Simulation summary

Within AM05+U, Pb4MgS2Se3 (#166) is found to have a directionally averaged hole effective mass (harmonic mean) of 0.131 m_e. Within PBEsol+DMFT, FePd6Cu (#123) is found to have a largest long-lived d-shell local moment in the paramagnetic state of 2.992 μ_B and a maximum short-time (τ = 0) d-shell moment of 3.101 μ_B. Within GGA-PBEsol, Co2Fe2Ni3 (#8) is found to have an E_f of -0.01 eV per atom. PtAuAg10 (Cm) (+1.6% uniaxial strain along [010]) was studied in r²SCAN, where its atomic volume equals 17.2 Å^3/atom. Within MACE-MPA-0 (machine-learned potential), Zn2GePbAs4 (#121) is found to have an elastic stiffness constant C44 of 27.76 GPa, a Voigt-Reuss-Hill Poisson ratio ν_VRH of 0.330, a speed of sound (longitudinal, polycrystalline) of 3.776 km/s, a S-wave velocity of the polycrystalline material of 1.903 km/s and an elastic-constant Debye temperature T_D of 216.2 K. Within r²SCAN, In3Al2P5 (#160) is found to have a directionally averaged hole effective mass (harmonic mean) of 0.282 m_e. Within rev-vdW-DF2, Sn2S3Se (P-1) is found to have a directionally averaged hole effective mass (harmonic mean) of 1.625 m_e. Ga3Al3P2Sb4 (#8) was studied in HSE, where its computed min. direct gap equals 0.723 eV. Within MACE-MPA-0 (machine-learned potential), Ba3CaO4 (#65) is found to have an atomic volume of 19.9 Å^3/atom. Within HSE, MgAl10O16 (#160) (-0.8% uniaxial strain parallel to [1-100]) is found to have a computed min. direct gap of 6.729 eV, an energy relative to the unstrained structure of 0.680 meV atom⁻¹ and a uniaxial stress σ (positive in tension) of -2.679 GPa. ZnIn2SnSb4 (#42) was studied in SOGGA, where its computed band gap E_g equals 0.00 eV. Within optB88-vdW, Sr2HfNbSe6 (#123) is found to have an atomic volume of 27.5 Å^3/atom. NbWPt2Te8 (#25) was studied in OFR2, where its computed band gap E_g equals 0.00 eV. C11H17NO3 (#1) (at a pressure of 2 GPa) was studied in DD-RSH-CAM, where its computed min. direct gap equals 7.619 eV. InGa2B2P5 (#160) was studied in MACE-MPA-0 (machine-learned potential), where its atomic volume equals 18.0 Å^3/atom. Within SevenNet-0 (machine-learned potential), Mn2NiAl2B2 (#65) (remark: doubtful: it relaxed to a cell whose proportions differ from the given one's by over 8%) is found to have an atomic volume of 10.0 Å^3/atom.